Simulation summary

According to RPBE//r2SCAN+rVV10, originally adsorbate-free amorphous InGaZnO4 following an uptake of 0.9 HBr per nm² (periodic surface cell, 1.16 nm² in area) (remark: one patch of a glass that a learned potential made) has a vacuum potential energy step change from the unmodified surface, relative to the deep-slab potential of -0.11 eV.

At the PBE0-D3(BJ)//ωB97X-D3(BJ) level, the gas-phase dissociative electron attachment e⁻ + B(CF3)3 → B(CF3)2⁻ + CF3 (remark: not checked against measurements; a ground state's spin is unsure) shows a 0 K thermochemical threshold energy of 1.92 eV.

At the PBEsol on r2SCAN geometries level, the model's 4 Hf atoms bonded to five O and one N in the monoclinic HfO2(001) in a stack of TaN(001)/m-HfO2(001)/TaN(001) MIM structure (remark: atoms' shifts narrowly missed their lab check; one small model of the interface; the stack has a lower, rebuilt form; the shift's zero is unsure by a few tenths of an eV; the frozen core made Hf's shifts 21% too large in test molecules) shows an average initial-state Hf 4f core-level shift relative to the mean binding energy 3–5.5 Å from the metal in monoclinic HfO2(001) of -0.21 eV, a Hf 4f ΔBE (initial state, minimum, ref. mean BE in m-HfO2(001) at 3–5.5 Å from the metal) of -0.41 eV and an initial-state shift of the hafnium 4f binding energy (highest value, relative to the mean in monoclinic HfO2(001) at 3–5.5 Å from the metal) of 0.08 eV.

At the PBEsol on r2SCAN geometries level, the Cr_{Cu} defect in copper dialuminide (I4/mcm, tetragonal) shows a Cr magnetic moment of 1.64 μB.

According to ωB97M-V//ωB97X-D3(BJ), the gas-phase dissociation BCl2(OSiH3) → BCl2 + SiH3O (remark: not checked against measurements) has a BDE at 0 K of 6.46 eV.

At the r2SCAN+rVV10 level, the 10-cation-layer free-standing (11-20) slab of hexagonal wurtzite AlN (P63mc) (double-sided HCl adsorption, 1 per side per 27 Å² cell) (remark: the same calculation in HSE06 missed its lab check; sensitive to the arrangement of H; the k-mesh can miss a band edge) shows a bulk-referenced ionization potential (average of the two surfaces) of 7.70 eV.

According to harmonic transition-state theory on optB88-vdW//rev-vdW-DF2, the Mo(PF2)2(PF3)3* fragmentation step giving Mo(PF2)2(PF3)2* + PF3* on an Mo(110) slab (remark: the same calculation in rev-vdW-DF2 missed its lab check on barriers; the barrier may be too low, as DFT didn't follow the whole path) has a log10 kb (s⁻¹ per site, unit coverages) at 300 °C of 4.6.

According to ωB97M-V//r2SCAN+rVV10, the reaction GaCl2* + F* + SiCl4(g) → GaCl3* + SiFCl3(g) at a top Ga atom (originally bonded to 5 F) on amorphous-phase GaF3 (periodic surface cell, 1.39 nm² in area) (remark: not checked against measurements; a state may be metastable; one site of one small amorphous model) has a ligand uptake energy (negative = exothermic) of -0.47 eV.

At the ωB97M-V//ωB97X-D3(BJ) level, the gas-phase dissociative ionization e⁻ + Hf(NMe2)2(OiPr) → Hf(NMe2)(OiPr)⁺ + NMe2 + 2 e⁻ (remark: not checked against measurements) shows a 0 K thermochemical threshold energy of 9.56 eV.

According to PBEsol on HSE06 geometries, the (Si_{Zn} + V_{Zn}) complex in wurtzite zinc oxide (charge +1, spin 1/2, about C1 symmetry, nucleus: Si with 4 O at 1.62 to 1.67 Å, part of the defect, 5.28 Å from the atom with the most spin) (remark: the isotropic part lacks core polarization) has a ²⁹Si a_iso of 0.17 MHz and an anisotropic ²⁹Si hyperfine constant b (A∥ = a + 2b) of -0.06 MHz.

At the HSE06 ΔSCF on r2SCAN+rVV10 geometries level, an O atom (in C12H27HfO3; bonded to C and Hf; accepting an H bond from O; O-C 1.41 Å, O-Hf 2.01 Å) of the adsorbed product of the step O-H* + Hf(OtBu)4 → O-Hf(OtBu)3* + tBuOH on hydroxylated alpha-phase Al2O3 (0001) with 15.3 × 10¹⁴ bridging OH groups per cm² (adsorbed at a surface density of 0.73 × 10¹⁴ per cm²) (remark: not checked against measurements; the product may have lower forms) shows a core-level O 1s binding-energy shift (relative to O bonded to C and Hf in gaseous Hf(OtBu)4) of -1.92 eV.

At the r2SCAN with HSE06 band edges level, the Ba_{Sn} defect in tetragonal rutile tin dioxide (remark: the host's gap may be too narrow; the carriers probably lie mostly on the host's atoms) shows a (+2/0) defect level above the top of the valence band of 0.64 eV, a (+2/0) defect level below the bottom of the conduction band of 2.21 eV, a (0/-1) defect level above the top of the valence band of 1.04 eV, a (0/-1) defect level below the bottom of the conduction band of 1.81 eV, a (-1/-2) defect level above the top of the valence band of 1.96 eV and a (-1/-2) defect level below the bottom of the conduction band of 0.89 eV.

According to LAK on r2SCAN geometries, an O atom (neighbours Zn at 1.88 Å (which has 3 O), Zn at 1.95 Å (4 O), Zn at 1.97 Å (4 O); 2.62 Å from the defect) at interstitial H (charge 0; as H on metal; nearest metals Zn at 1.7 Å, Zn at 1.7 Å, Zn at 2.4 Å, Zn at 2.5 Å and Zn at 2.9 Å) in a-InZnO (In:Zn = 1:5) (remark: a learned potential made the glass; the structure isn't a minimum in HSE06; this form is never the stable one in HSE06) has an atomic s spin population ρs in the PAW sphere of 0.002 electrons and a p component of the local spin magnetization in the PAW sphere of 0.086 electrons.

According to PBE0-D4//rev-vdW-DF2, solid Ir2(C14H18)(CO)4 (C14H18 has SMILES CC1=C(C)C2=C(C)C(C)=C(C)C2=C1C) (molecular crystal, SG P21/c, 4 f.u./primitive cell) (remark: the same calculation in rev-vdW-DF2 missed its lab check on differences between like compounds) has a sublimation energy at 0 K without ZPE of 121.5 kJ mol⁻¹, an enthalpy of sublimation at 298 K, estimated as the static sublimation energy minus 2RT of 116.6 kJ mol⁻¹ and a ΔE_disp (D4 part of the static sublimation energy) of 127.9 kJ mol⁻¹.

At the r2SCAN meta-GGA level, N on O's site with added F near the interface of amorphous SiO2 on amorphous InGaZnO4 (model 2) (6.4 Å into the amorphous InGaZnO4 from interface 1) (remark: one site in one model; a nearby site is lower; a lower state of another sort isn't counted; includes a wider rearrangement of the stack; not checked against measurements) shows an energy required to remove the F atom to a free neutral atom at fixed defect charge +1 of 3.81 eV.

According to PBEsol + Landauer transport, the a fault with a vector of about [0.65 -0.65 0.5], which began as the antiphase boundary on (1 1 0) with displacement vector 1/2[1 -1 1] in CsCl-type OsAl (remark: the same calculation in r2SCAN missed its lab check on pure metals' clean boundaries; it slid to another displacement vector as it relaxed) has a resistance–area product (RA) of 1.37 fΩ m², a mean electron reflectance of 65.3 % and an areal Landauer conductance of 0.4762 ×10¹⁵ S/m².

At the r2SCAN ΔSCF on r2SCAN+rVV10 geometries level, a Si atom (in C6H18N3Si; bonded to 3 N, and to Ni of the surface) of reacted SiH(NMe2)3 (split into C6H18N3Si (on Al and Ni) and H (on Ni)) on pristine NiAl(110) (adsorbed at a surface density of 1.08 × 10¹⁴ per cm²) (remark: its lab check passed, but had no case like this; other products may be lower) shows a binding energy of the Si 2p3/2 photoemission line (zero at the Fermi level, calibrated using one measured line) of 101.01 eV.

According to rev-vdW-DF2 on r2SCAN+rVV10 geometries, one Ne atom in hydrogen-free a-SiOC containing 9 at.% carbon (Si42C10O64 cell) (bottleneck geometry for a single cell: centre to nearest atom of the empty glass 2.44 Å, ring composition 9 Si and 9 O, shortest guest–glass separation Ne···O 2.49 Å) (remark: not checked against measurements; the glass is a bond-switching model) has a bottleneck energy of the easiest permeation path through the glass, relative to the permeant in vacuum of 0.16 eV and a diffusion barrier (highest point on the lowest-barrier path through the glass, relative to the lowest-energy site) of 0.26 eV.

According to HSE06-D3(BJ)//r2SCAN+rVV10, the reaction AsH3(g) → AsH2* + H* (dissociative adsorption) at the two atoms of one dimer (bare Si and bare Si) on adsorbate-free Si0.5Ge0.5(001)-(2×1) (slab model with a 2.46 nm² lateral cell) (remark: r2SCAN+rVV10 missed its lab check on barriers; one random arrangement of the alloy) has an Ea (relative to the adsorbed state) of 0.78 eV, a relative energy of the transition state (zero = separated reactants) of -0.47 eV and an energy barrier of the reverse step of 2.05 eV.

According to optB88-vdW//rev-vdW-DF2, atomic boron overlayer on the rhodium (211) surface (slab area 1.07 × 10⁻¹⁴ cm² per cell) (remark: the surface itself rearranges) has an integral formation energy per adsorbate at 3.7 nm⁻², BH3(g)/H2(g) references of -1.81 eV, an integral formation energy per adsorbate at 9.4 nm⁻², BH3(g)/H2(g) references of -1.73 eV, an integral formation energy per adsorbate at 10.3 nm⁻², BH3(g)/H2(g) references of -1.71 eV, an integral formation energy per adsorbate at 16.9 nm⁻², BH3(g)/H2(g) references of -1.44 eV, an integral formation energy per adsorbate at 20.6 nm⁻², BH3(g)/H2(g) references of -1.38 eV and an integral formation energy per adsorbate at 22.5 nm⁻², BH3(g)/H2(g) references of -1.36 eV.

According to LAK on r2SCAN geometries, a Zn atom (bonded to 4 O; 3.30 Å from the defect) at an O vacancy holding one H (charge -1; as H on metal; the missing O was bonded to 2 In and 2 Zn; nearest metals In at 1.7 Å, Zn at 1.9 Å, Zn at 2.0 Å, Zn at 2.6 Å and Zn at 3.3 Å) in a-InGaZnO (In:Ga:Zn = 1:1:2) (remark: such values missed their lab check; a learned potential made the glass; it may ionize in a larger cell; metals trap two of the electrons, and in HSE06 such forms are almost never as stable as charge +1; includes a lasting rearrangement of the glass) has a zinc-67 quadrupolar coupling C_Q of -9.2 MHz.

According to rev-vdW-DF2, cyclo[CH(SiI2)CHCHCHCH](ads) on CoSi(100), Co/Si-terminated (remark: a bond is so stretched that an adsorbate may be little more than its pieces) has a d(Si–I) in the adsorbate of 2.67 Å, a d(Si–C) in the adsorbate of 1.91 Å and a maximum C-C bond length within the adsorbate of 1.55 Å.

At the r2SCAN+rVV10//rev-vdW-DF2 level, CH4 adsorbate on the silicon-terminated (112) face of tetragonal-phase WSi2 (remark: the same calculation in rev-vdW-DF2 missed its lab check on binding energies) shows a harmonic Gibbs free energy of adsorption at 10 Pa and 200 °C of 0.65 eV, a harmonic Gibbs free energy of adsorption at 10 Pa and 300 °C of 0.80 eV and a harmonic Gibbs free energy of adsorption at 10 Pa and 400 °C of 0.94 eV.

At the B2GP-PLYP-D3(BJ)//ωB97X-D3(BJ) level, gaseous CFClI (name: chlorofluoroiodomethyl radical) (remark: not checked against measurements) shows a vertical ionization energy of 8.58 eV, a vertical electron affinity of 0.84 eV, an AEA of 2.22 eV and an anion vertical electron detachment energy (VEDE) of 3.29 eV.

At the optB88-vdW//r2SCAN+rVV10 level, Mo(CO)6 adsorbed on a full inhibitor layer of benzotriazole (bound by benzotriazole + OH* → C6H4N3* + H2O; 2.1 per nm²), less one molecule per cell, on amorphous SiO2 with 4.1 OH per nm² (1.45 nm² cell) (remark: not checked against measurements; one patch of a glass that a learned potential made; the reference layer relaxed to a lower form; the slab has a lower form) shows a ΔE_ads for the molecularly adsorbed state (negative = stable) of -0.77 eV.

According to LC-ωPBE-D3(BJ)/SMD//B3LYP-D4 with no outer waters, the aqueous conversion of [Ti(C2H4NO2)2(OH)2] (distorted octahedral, singlet, ligand bound by 2 amine N and 2 carboxyl O) to [TiO(C2H4NO2)2] (square pyramidal, singlet, ligand bound by 2 amine N and 2 carboxyl O) (balanced by liquid water; ligand, in any protonation state: glycinate) (remark: not checked against measurements) has a standard Gibbs energy change at 25 °C of 16.6 kJ mol⁻¹.

According to PBE0-D3(BJ)//ωB97X-D3(BJ), the electron-induced fragmentation of a free SiF2(NiPr2) molecule into SiF2 + NiPr2⁺ + 2e⁻ with the ion in a rearranged structure (remark: not checked against measurements) has a 0 K thermochemical threshold energy of 7.23 eV.

At the r2SCAN meta-GGA level, Si vacancy in RhSi (Pnma) shows an Ω_rel (supercell size: 192 sites) of -4.3 Å3 and a minimum distance between the vacant lattice site and Rh of 2.43 Å.

At the ωB97M-V//ωB97X-D3(BJ) level, the gas-phase dissociation AlCl3(AsH3)⁺ (in loosely held pieces) → AlCl3⁺ + AsH3 (remark: not checked against measurements; DFT may falsely share the charge between the ion's pieces) shows a 0 K dissociation energy of 2.26 eV.

According to RPBE//r2SCAN+rVV10, the reaction MoO2Cl2 → MoOCl2* + O* (dissociative adsorption) on clean ruthenium (0001) surface (slab model with a 1.01 nm² lateral cell) (remark: r2SCAN+rVV10 missed its lab check on barriers; a higher saddle may lie on the way; other bonds change too; the saddle covers only a later part of the step; the saddle may be that of another motion) has an energy barrier of the reverse step of 0.55 eV.

At the scalar-relativistic r2SCAN level, a pair of neutral C and Se atoms in vacuum (unrestricted formalism, lowest electronic state obtained) shows a net number of unpaired spins at a separation of 0.125 Å of 2, a net number of unpaired spins at a separation of 0.15 Å of 2, a net number of unpaired spins at a separation of 0.2 Å of 2, a net number of unpaired spins at a separation of 0.25 Å of 2, a net number of unpaired spins at a separation of 0.3 Å of 2 and a net number of unpaired spins at a separation of 0.35 Å of 2.

At the r2SCAN + harmonic transition-state theory level, H diffusing interstitially in iridium monosilicide (Pnma, orthorhombic) (tunneling neglected, direction not specified) (remark: not checked against measurements) shows a deuterium-to-hydrogen diffusivity ratio at 100 °C of 1.04, a deuterium-to-hydrogen diffusivity ratio at 400 °C of 0.84 and a deuterium-to-hydrogen diffusivity ratio at 800 °C of 0.77.